Simulation summary

the gas-phase dissociation SiCl2I → SiClI + Cl by CCSD(T)//ωB97X-D3(BJ) (remark: not checked against measurements) → dissociation energy at 0 K 2.84 eV
the reaction CH2N* → HCN* + H* on Si-terminated NbSi2(10-12) by optB88-vdW//rev-vdW-DF2 (remark: not checked against measurements; the surface itself rearranges) → Δ$_{r}$E for separately adsorbed species 0.11 eV
amorphous In-Ga-Zn-O (In:Ga:Zn = 2:2:1), O atom (bonded to 1 In and 2 Ga; to 1 In and 3 Ga without the defect; 3.11 Å from the defect) at interstitial H (charge +1; as a hydroxyl; nearest metals In at 2.4 Å, In at 2.6 Å, Ga at 2.7 Å, In at 3.1 Å and In at 3.3 Å) by HSE06 on r2SCAN geometries (remark: such values missed their lab check; a learned potential made the glass; includes a lasting rearrangement of the glass) → ¹⁷O quadrupole coupling constant (C_Q) 4.66 MHz
substrate-free alpha-Ga$_{2}$O$_{3}$ film (R$\bar{3}$c corundum) with (0001) orientation and 6 layers of cations, H$_{2}$O adsorbed on both surfaces at 1 per 22 Å² each, indexed to lattice parameters 5.0, 5.0 and 13.4 Å by one-shot HSE06 on r2SCAN+rVV10 orbitals and geometries (remark: not checked against measurements) → energy relative to the bulk β (C2/m) phase and free H2O at 0 K 129.5 meV per cation, energy of the crystal that it was cut from relative to the bulk β (C2/m) phase 72.4 meV per cation
the gas-phase dissociative electron attachment e⁻ + TeO2Cl → TeOCl + O⁻ by ωB97M-V//ωB97X-D3(BJ) (remark: not checked against measurements) → thermochemical reaction threshold ΔE(0 K) 0.82 eV
dissociative (e,2e) reaction of gas-phase WO$_{2}$Cl leading to neutral WO$_{2}$ and the Cl⁺ ion by ωB97M-V//ωB97X-D3(BJ) (remark: not checked against measurements; spin-contaminated) → thermochemical reaction threshold ΔE(0 K) 17.83 eV
wurtzite-type ZnO with lithium substituted on 16.7% and aluminum on 16.7% of the cation sites, 0 GPa, Zn$_{32}$Li$_{8}$Al$_{8}$O$_{48}$ quasirandom supercell, single configuration, one polar domain by PBEsol (remark: the same calculation in r2SCAN+rVV10 missed its lab check) → piezoelectric charge constant d33 12.8 pm/V, piezoelectric charge constant d31 -5.9 pm/V, piezoelectric charge constant d15 -12.0 pm/V, effective piezoelectric coefficient d33,f of a clamped film along c 7.15 pm/V
SiH$_{4}$ + SiH$_{2}$ → Si$_{2}$H$_{6}$ (insertion, gas phase) by ωB97X-D3(BJ) → Hirshfeld charge of the reaction-site Si atom in the product 0.20 e
cubic diamond (C), Pt$_{i}$ by r2SCAN with HSE06 band edges (remark: a lower state may be missing; a charge may not be stable) → lowest thermodynamically stable charge state -2 e
rhombohedral GeTe, Pb$_{Ge}$ by r2SCAN+rVV10 with HSE06 band edges (remark: this method missed its lab check) → single stable charge state of the dopant 0.00 e
bare W(110), (tert-butylimido)tris(dimethylamido)tantalum adsorbed on a full inhibitor layer of aniline (bound by aniline → C6H6N* + ½ H2; 2.0 per nm²), less one molecule per cell,, 1.48 nm² cell by rev-vdW-DF2//r2SCAN+rVV10 (remark: not checked against measurements) → adsorption energy of the intact molecule, negative when bound -1.99 eV
β-Si$_{3}$N$_{4}$, nearest-neighbor C$_{N}$–Mg$_{Si}$ pair, charge -1, on the N site with 3 Si at 1.73 Å, atom: C with 1 N at 1.67 Å, 2 Si at 1.82 to 1.83 Å and 1 Mg at 2.10 Å, part of the defect by HSE06 ΔSCF on r2SCAN geometries (remark: such values missed their lab check) → C 1s core-level binding energy shift relative to substitutional C on the Si site in charge state 0 -6.86 eV
clean Ru(0001), bis(ethylcyclopentadienyl)ruthenium adsorbed on a full inhibitor layer of HCOOH (bound by HCOOH → CHO2* + ½ H2; 7.6 per nm²), less one molecule per cell,, in-plane cell area 1.57 nm² by r2SCAN+rVV10 (remark: not checked against measurements) → adsorption energy of the intact molecule, negative when bound -0.90 eV
protonolysis reaction BBr$_{3}$(g) + N$_{2}$H$_{4}$(g) → BBr$_{2}$NHNH$_{2}$(g) + HBr(g) by ωB97X-D3(BJ) → B–N internuclear separation for the new bond in the first-listed product 1.38 angstrom, Mayer bond order of the new B-N bond in the first product 1.58, charge on B in the first product from Hirshfeld population analysis 0.12 e, length of the newly formed H–Br bond in the second product 1.42 angstrom, H-Br Mayer BO (bond formed, product 2) 0.99
Ru(C2H5)Cl3 adsorbed on Al-terminated RuAl(100) by rev-vdW-DF2 → net Bader charge of the adsorbate -2.41 e, adsorption-induced work function shift Δφ for a surface area of 1.07 nm² per adsorbate 0.48 eV, top harmonic vibrational frequency of the adsorbed species 3040 cm^-1
SiHOC(CF$_{3}$)(CHC(CF$_{3}$)(O))* → hfac* + SiH* on Ir(211), hfac: hexafluoroacetylacetonate by harmonic transition-state theory on rev-vdW-DF2 (remark: this method missed its lab check on barriers) → log10(k$_{f}$/s⁻¹) at 200 °C 5.7, log10(k$_{f}$/s⁻¹) at 300 °C 7.0, log10(k$_{f}$/s⁻¹) at 400 °C 7.9, log10 of the reverse rate coefficient in s⁻¹ per surface site at 300 °C, for unit coverages of the reacting species 2.5
stepped Si(001)-(2×1) with rebonded SB steps, H-terminated except at the reaction site, reaction SiH3CH3(g) → SiH2CH3* + H* (dissociative adsorption) at two neighbouring rebonded atoms at a step's foot (bare Si and bare Si), in-plane supercell area 4.73 nm² by r2SCAN+rVV10 → ZPE contribution to the adsorption energy of the precursor state before reaction 0.01 eV, zero-point correction to ΔE$_{rxn}$, from the separated reactants to the product 0.04 eV
InGaZnO$_{4}$ in a low-density amorphous state at 4.75 g/cm³, In atom (bonded to 4 O and 1 H; to 5 O without the defect; 2.23 Å from the defect) at an O vacancy holding one H (charge -1; as H on metal; the missing O was bonded to 2 In and 1 Ga; nearest metals Ga at 1.8 Å, In at 2.2 Å, Zn at 2.7 Å, Ga at 3.0 Å and In at 3.2 Å) by HSE06 on r2SCAN geometries (remark: such values missed their lab check, which had only other elements; a learned potential made the glass; it may ionize in a larger cell; metals trap two of the electrons, and in HSE06 such forms are almost never as stable as charge +1) → ¹¹⁵In NMR quadrupolar coupling parameter C_Q 264 MHz
conversion of the ring species cyclo[C(CCH$_{3}$)CCCHCH]* to cyclo[C(CCH$_{2}$)CCCHCH]* with release of H* onto Ni/Si-terminated NiSi(111) by harmonic transition-state theory on r2SCAN+rVV10//rev-vdW-DF2 (remark: the same calculation in rev-vdW-DF2 missed its lab check on barriers) → log10(k$_{f}$/s⁻¹) at 200 °C 3.9, log10(k$_{f}$/s⁻¹) at 300 °C 5.4, log10(k$_{f}$/s⁻¹) at 400 °C 6.5, log10 of the reverse rate coefficient in s⁻¹ per surface site at 300 °C, for unit coverages of the reacting species 4.5
SiI* on TiSi$_{2}$(131) (C54 phase, Si/Ti termination, cell with a < b < c) by rev-vdW-DF2 (remark: the surface itself rearranges; some starts fell apart, so it may be short-lived) → shortest bond between an Si atom of the adsorbate and an Si atom of the surface 2.33 angstrom, minimum adsorbate–surface Si–Ti distance 2.60 angstrom, minimum adsorbate–surface I–Ti distance 2.79 angstrom, Si–I bond length in the adsorbate 2.81 angstrom
wurtzite GaN with B on 16.7% of the cation sites, (0001) film at 0% biaxial strain, one quasi-random Ga40B8N48 cell, uniform polarization reversal through the layered hexagonal structure by LDA (remark: not checked against measurements) → polarization reversal barrier 437.0 meV per formula unit, total energy change on polarization reversal with the dopant configuration frozen 2.5 meV per formula unit
Ni2 Si1 (Pnma, no. 62), hydrogen interstitial migration by PBEsol on rescaled r2SCAN geometries (remark: not checked against measurements; reaching this path from the most stable site may cost more) → migration energy E$_{m}$ along [010] excluding zero-point energy 0.48 eV, diffusion barrier along [010] with r2SCAN zero-point correction 0.50 eV
interstitially N-doped Σ9 (114)[1$\bar{1}$0] symmetric tilt GB of bcc Mo, GB doped with 1 N per 0.21 nm², tension along z (GB normal) at 0 K, ε$_{xx}$ = ε$_{yy}$ = 0, 36-site bicrystal, min. width 4.5 Å, inter-GB distance 14 Å, ε$_{zz}$ referred to the undoped bicrystal length, σ$_{zz}$ > 0 for tension by RPBE → normal traction at 0% strain -3.6 GPa, normal traction at 3% strain 7.5 GPa, normal traction at 6% strain 16.1 GPa, normal traction at 9% strain 22.5 GPa, normal traction at 10.5% strain 25.1 GPa, normal traction at 11.25% strain 26.2 GPa
the reaction AlH2F* → AlH2* + F* on Al/Ir-terminated IrAl(110) by harmonic transition-state theory on RPBE//rev-vdW-DF2 (remark: a bond is so stretched that an adsorbate may be little more than its pieces; the saddle has no imaginary mode on a rigid slab) → log10(k$_{f}$/s⁻¹) at 200 °C -5.8, log10(k$_{f}$/s⁻¹) at 300 °C -2.6, log10(k$_{f}$/s⁻¹) at 400 °C -0.4, log10 of the reverse rate coefficient in s⁻¹ per surface site at 300 °C, for unit coverages of the reacting species 9.3
oxygen vacancy near the a-HfO$_{2}$/a-Al$_{2}$O$_{3}$ interface, 0.1 Å into the amorphous Al2O3 from interface 1, total charge +2, reaction: H in the O vacancy + H on a nearby anion → the vacancy + H2 by HSE06 (remark: one path at one site in one model; not checked against measurements) → forward barrier height 0.41 eV, reverse reaction barrier 1.28 eV, reaction energy, ΔE -0.87 eV
gaseous BH3, 10 Pa in N$_{2}$ carrier gas at 100 Pa by CCSD(T)//PBE0-D3(BJ) (remark: not checked against measurements) → log10 of the equilibrium monomer fraction at 100 °C, per formula unit -5.8, log10 of the equilibrium monomer fraction at 200 °C, per formula unit -3.4, log10 of the equilibrium monomer fraction at 300 °C, per formula unit -1.8, log10 of the equilibrium monomer fraction at 400 °C, per formula unit -0.7
α-quartz SiO$_{2}$ (P3$_{2}$21, no. 154), Pd$_{Si}$, net spin moment: 0 μB for charge -2, 1 μB for charge -3 by HSE06 (remark: a lower electronic state was found; an unsure charge correction; a lower state was found; such values missed their lab check) → Franck–Condon shift d$_{FC}$ in charge state -2, from the geometry of charge state -3 2.74 eV, Franck–Condon shift d$_{FC}$ in charge state -3, from the geometry of charge state -2 1.63 eV
phosphorus-doped SiGe (F-43m) with a dopant concentration of 8.7×10²⁰ atoms/cm³ (3.7% of the silicon replaced), ordered alloy, neutral dopants in a periodic supercell, undoped r2SCAN lattice parameters, without SOC by TASK on r2SCAN geometries (remark: not checked against measurements) → free electrons per dopant 1
glassy Hf$_{2}$Si$_{2}$O$_{5}$N$_{2}$, reaction Hf-N + H2O → Hf-OH + H-N of one molecule with one Hf-N bond, for a representative 2.08 Å Hf–N bond, attacked Hf coordinated by 5 O and 2 N, leaving N by 1 Si and 2 Hf at 106° and 122° to the bond by transition-state theory on r2SCAN+rVV10 (remark: not checked against measurements; a learned potential made the glass; other bonds change too; may be several orders of magnitude too high; the search is unsure in glasses with a metal; the attacked bond doesn't fully break; no tunnelling or back reaction) → common logarithm of the rate per bond in s⁻¹ at sorption equilibrium with 1 bar of gas at 25 °C -14.2
polar orthorhombic HfO$_{2}$ (Pca2$_{1}$, no. 29), nearest-neighbor V$_{O}$–V$_{O}$ pair, global-minimum configuration found for each charge state by HSE06 (remark: not checked against measurements) → relaxation volume in charge state 0 -4.1 Å3, dE_f/dε for biaxial strain in the (001) plane, tension positive, q = 0 24 meV/%, strain coefficient of the formation energy for uniaxial stress along [100], tension positive, charge state q = 0 8 meV/%
polar orthorhombic (Pca21) Hf$_{0.5}$Zr$_{0.5}$O$_{2}$, Hf$_{16}$Zr$_{16}$O$_{64}$ SQS (one configuration), (011) film, in-plane strain -1% biaxial, single domain, long axis labelled 1, polarization axis labelled 3 with its sense taken from the fluorite parent by r2SCAN+rVV10 (remark: not checked against measurements) → elastic stiffness C$_{11}$ 428 GPa, elastic stiffness C$_{22}$ 421 GPa, elastic stiffness C$_{33}$ 400 GPa, elastic stiffness C$_{23}$ 139 GPa, elastic stiffness C$_{13}$ 130 GPa, elastic stiffness C$_{12}$ 172 GPa
amorphous In-Ga-Zn-O (In:Ga:Zn = 2:1:1), O atom (bonded to 1 In, 1 Ga and 2 Zn at 1.85 to 2.20 Å), no defects, quench #3 by LAK on r2SCAN geometries (remark: such values missed their lab check; a learned potential made the glass) → ¹⁷O quadrupole coupling constant (C_Q) 2.78 MHz